Within r2SCAN with HSE06 band edges, the point defect Co_i in CuAu-I GaAlAs2 (an ordered alloy, with the pure elements as reservoirs) (remark: a lower state may be missing; not checked against measurements) is found to have a defect formation energy E^f for a mid-gap Fermi level of 1.74 eV and a q minimizing the formation energy E_f(q) at E_F = E_g/2 above the VBM of 1 e.
Within r2SCAN with HSE06 band edges, the point defect Re_Ta in orthorhombic Ta3N5 (on the 8f site with 6 N neighbours at a mean 2.09 Å, with the pure elements as reservoirs) (remark: not checked against measurements) is found to have a defect formation energy E^f for a mid-gap Fermi level of 3.62 eV and a q minimizing the formation energy E_f(q) at E_F = E_g/2 above the VBM of 2 e.
Within rev-vdW-DF2 with HSE06 band edges, the point defect S_As in InAl3As4 [#215] (an ordered alloy, with the pure elements as reservoirs) (remark: not checked against measurements) is found to have a defect formation energy E^f for a mid-gap Fermi level of -0.50 eV and a q minimizing the formation energy E_f(q) at E_F = E_g/2 above the VBM of 1 e.
Within HSE06, the point defect Nb_Ge in cristobalite-like GeSe2 [#122] (with the pure elements as reservoirs) (remark: a hybrid suits this metal reservoir poorly; not checked against measurements) is found to have a defect formation energy E^f for a mid-gap Fermi level of -0.55 eV, a q minimizing the formation energy E_f(q) at E_F = E_g/2 above the VBM of 0.00 e, a defect formation energy at the valence band maximum (q = +1) of -1.35 eV, a defect formation energy at the valence band maximum (q = 0) of -0.55 eV and a defect formation energy at the valence band maximum (q = -2) of 3.05 eV.
Gd on Ti's site in anatase TiO2 [I41/amd] (with the pure elements as reservoirs) was studied in HSE06 (remark: a hybrid suits this metal reservoir poorly; the guest's 4f shell is frozen; not checked against measurements), where its defect formation energy E^f for a mid-gap Fermi level equals 2.15 eV, its q minimizing the formation energy E_f(q) at E_F = E_g/2 above the VBM equals -1 e, its defect formation energy at the valence band maximum (q = +2) equals 0.75 eV, its defect formation energy at the valence band maximum (q = +1) equals 1.64 eV and its defect formation energy at the valence band maximum (q = -1) equals 3.99 eV.
The point defect Ca_Mg in normal spinel MgAl2O4 (with the pure elements as reservoirs) was studied in rev-vdW-DF2 with HSE06 band edges (remark: not checked against measurements), where its defect formation energy E^f for a mid-gap Fermi level equals 0.69 eV and its q minimizing the formation energy E_f(q) at E_F = E_g/2 above the VBM equals 0.00 e.
The point defect Ir_In in zinc-blende InSb (with the pure elements as reservoirs) was studied in rev-vdW-DF2 with HSE06 band edges (remark: an unsure finite-size correction; not checked against measurements), where its defect formation energy E^f for a mid-gap Fermi level equals 1.54 eV and its q minimizing the formation energy E_f(q) at E_F = E_g/2 above the VBM equals 1 e.
Pt on Be's site in wurtzite BeO [P63mc] (with the pure elements as reservoirs) was studied in HSE06 (remark: a hybrid suits this metal reservoir poorly; not checked against measurements), where its defect formation energy E^f for a mid-gap Fermi level equals 10.50 eV, its q minimizing the formation energy E_f(q) at E_F = E_g/2 above the VBM equals -1 e, its defect formation energy at the valence band maximum (q = +2) equals 5.59 eV, its defect formation energy at the valence band maximum (q = +1) equals 7.31 eV, its defect formation energy at the valence band maximum (q = 0) equals 10.67 eV and its defect formation energy at the valence band maximum (q = -1) equals 15.28 eV.